MnO₂Se₂Sr₂Zn (space group P3m1) | r2SCAN | density 4.750 g/cm³ | mean distance to the nearest neighbour 2.202 Å | lattice constant a 4.059 Å | lattice constant c 11.89 Å | mean distance from Se to its 3 nearest neighbours 2.541 Å
Hg₃SSeTe₂Zn (space group P3m1), 3/3 superlattice | r2SCAN | density 7.163 g/cm³ | mean distance to the nearest neighbour 2.599 Å | lattice constant a 4.383 Å | lattice constant c 43.20 Å | mean distance from S to its 4 nearest neighbours 2.605 Å | mean distance from Se to its 4 nearest neighbours 2.655 Å
Pt₃RuZn (space group P2/c), 2/2 superlattice | r2SCAN | density 16.93 g/cm³ | mean distance to the nearest neighbour 2.630 Å | lattice constant a 11.32 Å | lattice constant b 5.521 Å | lattice constant c 4.755 Å | β of the conventional cell 97.07 °
AgBr₂K (space group Pmmn), 2/2 superlattice | PBEsol | density 4.489 g/cm³ | mean distance to the nearest neighbour 2.876 Å | lattice constant a 4.205 Å | lattice constant b 6.277 Å | lattice constant c 8.598 Å | mean distance from K to its 6 nearest neighbours 3.196 Å
Cu₂Ga₂HfZr (space group P3̄m1), 1/1 superlattice | r2SCAN | density 9.136 g/cm³ | mean distance to the nearest neighbour 2.572 Å | lattice constant a 4.190 Å | lattice constant c 6.410 Å | mean distance from Hf to its 14 nearest neighbours 2.909 Å | mean distance from Zr to its 14 nearest neighbours 2.983 Å
Hf₂RhRu (space group P4/mmm), 3/3 superlattice | PBEsol | density 13.90 g/cm³ | mean distance to the nearest neighbour 2.786 Å | lattice constant a 3.198 Å | lattice constant c 19.65 Å | mean distance from Rh to its 8 nearest neighbours 2.805 Å | mean distance from Ru to its 8 nearest neighbours 2.780 Å
C₂MnMo₃Sn₂ (space group P3m1) | PBEsol | density 9.081 g/cm³ | mean distance to the nearest neighbour 2.261 Å | lattice constant a 3.124 Å | lattice constant c 13.07 Å | mean distance from Sn to its 12 nearest neighbours 2.994 Å
B4SbAsP2 (space group Pm), 2 + 2 superlattice | HSE06 | density 4.653 g/cm³ | mean distance to the nearest neighbour 2.005 Å | lattice constant a 5.815 Å | lattice constant b 3.340 Å | lattice constant c 11.10 Å | β of the conventional cell 90.07 °
CdK₂PbRb₂SnZn (space group Cm), 2/2 superlattice | HSE06 | density 3.894 g/cm³ | mean distance to the nearest neighbour 3.258 Å | lattice constant a 8.599 Å | lattice constant b 11.29 Å | lattice constant c 13.22 Å | β of the conventional cell 90.98 °
Co₂CuFe₃Ir₂ (space group P4mm), 1/1 superlattice | PBEsol | density 12.75 g/cm³ | mean distance to the nearest neighbour 2.455 Å | lattice constant a 4.056 Å | lattice constant c 5.808 Å | mean distance from Ir to its 12 nearest neighbours 2.663 Å | mean distance from Co to its 12 nearest neighbours 2.574 Å
CsCu₃KP₂Rb (space group R3m), 1/1 superlattice | HSE06 | density 3.946 g/cm³ | mean distance to the nearest neighbour 2.744 Å | lattice constant a 6.064 Å | lattice constant c 20.23 Å | mean distance from K to its 14 nearest neighbours 3.608 Å | mean distance from Cs to its 14 nearest neighbours 3.614 Å
CdN₃TaZn (space group Cm), 2/2 superlattice | r2SCAN | density 7.897 g/cm³ | mean distance to the nearest neighbour 1.997 Å | lattice constant a 5.929 Å | lattice constant b 10.16 Å | lattice constant c 11.19 Å | β of the conventional cell 90.36 °
chalcopyrite cadmium silicon arsenide (space group I4̄2d) | HSE06 | density 5.037 g/cm³ | mean distance to the nearest neighbour 2.435 Å | lattice constant a 5.914 Å | lattice constant c 10.95 Å | mean distance from As to its 4 nearest neighbours 2.507 Å [experimental value: density = 5.12 g/cm³ (chalcopyrite, 298 K, X-ray), a = 5.884, c = 10.882 Å (chalcopyrite, 298 K)]
Ca2MgH6 (space group P-3m1) | HSE06 | density 1.963 g/cm³ | mean distance to the nearest neighbour 2.017 Å | lattice constant a 5.282 Å | lattice constant c 3.868 Å | mean distance from Ca to its 12 nearest neighbours 2.511 Å
As₂Au₃CsKRb (space group R3m), 1/1 superlattice | HSE06 | density 6.697 g/cm³ | mean distance to the nearest neighbour 2.914 Å | lattice constant a 6.426 Å | lattice constant c 20.77 Å | mean distance from Rb to its 14 nearest neighbours 3.748 Å | mean distance from K to its 14 nearest neighbours 3.747 Å
ScInTe2 (space group P-6m2), 4 + 4 superlattice | r2SCAN | density 5.745 g/cm³ | mean distance to the nearest neighbour 3.007 Å | lattice constant a 4.237 Å | lattice constant c 30.85 Å | mean distance from Sc to its 6 nearest neighbours 2.968 Å | mean distance from In to its 6 nearest neighbours 3.290 Å
ordered Ba₂Zn₀.₅Cd₀.₅ (space group P4/mmm), 1/1 superlattice | r2SCAN | density 4.418 g/cm³ | mean distance to the nearest neighbour 3.567 Å | lattice constant a 4.209 Å | lattice constant c 15.43 Å | mean distance from Zn to its 8 nearest neighbours 3.531 Å | mean distance from Cd to its 8 nearest neighbours 3.604 Å
CuAlTe2 (space group I-42d) | HSE06 | density 5.199 g/cm³ | mean distance to the nearest neighbour 2.611 Å | lattice constant a 6.066 Å | lattice constant c 12.00 Å | mean distance from Al to its 4 nearest neighbours 2.631 Å [experimental value: density = 5.5 g/cm³ (chalcopyrite), a = 5.96, c = 11.77 Å (chalcopyrite, 298 K)]
Zr3Ru2Ir (space group P4/mmm) | r2SCAN | density 10.58 g/cm³ | mean distance to the nearest neighbour 2.827 Å | lattice constant a 3.290 Å | lattice constant c 9.686 Å | mean distance from Zr to its 8 nearest neighbours 2.832 Å
NOTi₄Zn₂ (space group Amm2), 1/1 superlattice | r2SCAN | density 5.808 g/cm³ | mean distance to the nearest neighbour 2.175 Å | lattice constant a 4.133 Å | lattice constant b 2.987 Å | lattice constant c 16.32 Å | mean distance from N to its 6 nearest neighbours 2.075 Å
BrClCu₂I₂Na₂ (space group P3m1), 2/2 superlattice | HSE06 | density 3.662 g/cm³ | mean distance to the nearest neighbour 2.570 Å | lattice constant a 4.426 Å | lattice constant c 28.99 Å | mean distance from Br to its 4 nearest neighbours 2.700 Å | mean distance from Cl to its 4 nearest neighbours 2.586 Å
BiNaSrZn (space group F4̄3m) | HSE06 | density 5.319 g/cm³ | mean distance to the nearest neighbour 3.392 Å | lattice constant a 7.834 Å | mean distance from Zn to its 8 nearest neighbours 3.392 Å
CoIr₂PdSi₄ (space group Pm) | r2SCAN | density 10.01 g/cm³ | mean distance to the nearest neighbour 2.346 Å | lattice constant a 5.408 Å | lattice constant b 3.321 Å | lattice constant c 6.116 Å | β of the conventional cell 90.55 °
AgBaBiPdSb (space group Pma2), 2/2 superlattice | r2SCAN | density 8.465 g/cm³ | mean distance to the nearest neighbour 2.931 Å | lattice constant a 6.897 Å | lattice constant b 11.23 Å | lattice constant c 6.909 Å | mean distance from Sb to its 4 nearest neighbours 2.751 Å
CuIn₂Ni₅ (space group R3̄m) | r2SCAN | density 9.539 g/cm³ | mean distance to the nearest neighbour 2.540 Å | lattice constant a 4.165 Å | lattice constant c 20.39 Å | mean distance from In to its 8 nearest neighbours 2.550 Å
3R-niobium diselenide | r²SCAN+D3(BJ) | density 6.319 g/cm³ | mean distance to the nearest neighbour 2.596 Å | lattice constant a 3.457 Å | lattice constant c 19.11 Å | mean distance from Nb to its 6 nearest neighbours 2.597 Å [experimental value: a = 3.45 Å (3R); NbSe2 (hexagonal, P63/mmc): density = 6.3 g/cm³ (298 K)]
Nb₅Pd₂V₅ (space group Pmmm), 1/1 superlattice | r2SCAN | density 8.235 g/cm³ | mean distance to the nearest neighbour 2.681 Å | lattice constant a 4.428 Å | lattice constant b 4.513 Å | lattice constant c 9.404 Å | mean distance from V to its 8 nearest neighbours 2.722 Å
SSeTa₂Te₆Zr₂ (space group P3m1), 2/2 superlattice | r²SCAN+D3(BJ) | density 7.229 g/cm³ | mean distance to the nearest neighbour 2.754 Å | lattice constant a 3.772 Å | lattice constant c 52.98 Å | mean distance from Se to its 3 nearest neighbours 2.667 Å | mean distance from S to its 3 nearest neighbours 2.553 Å
CuP₂Zr₂ (space group P6₃/mmc) | r2SCAN | density 6.207 g/cm³ | mean distance to the nearest neighbour 2.437 Å | lattice constant a 3.800 Å | lattice constant c 13.18 Å | mean distance from P to its 3 nearest neighbours 2.397 Å
FeGeMn₂ (space group F4̄3m) | PBEsol (remark: doubtful) | density 8.844 g/cm³ | mean distance to the nearest neighbour 2.440 Å | lattice constant a 5.636 Å | mean distance from Fe to its 8 nearest neighbours 2.440 Å
CuInSeS (space group Pm), 2 + 2 superlattice | r2SCAN | density 5.263 g/cm³ | mean distance to the nearest neighbour 2.379 Å | lattice constant a 5.638 Å | lattice constant b 4.022 Å | lattice constant c 8.054 Å | β of the conventional cell 90.12 °
CaPt₄Sb₄Sr (space group P4mm), 1/1 superlattice | r2SCAN | density 10.04 g/cm³ | mean distance to the nearest neighbour 2.798 Å | lattice constant a 4.681 Å | lattice constant c 10.53 Å | mean distance from Sr to its 18 nearest neighbours 3.601 Å | mean distance from Ca to its 18 nearest neighbours 3.578 Å